Simulation summary

the reaction OH* → H* + O* on Rh(211) precovered with 7.5 O per nm², 1.07 nm² cell; rev-vdW-DF2 (remark: this method missed its lab check on clean surfaces' barriers); energy barrier for the surface reaction from the adsorbed initial state: 1.22 eV; reverse activation energy relative to the separately adsorbed products: 0.35 eV; transition-state energy relative to that on the clean surface, both referenced to the gas phase: 0.78 eV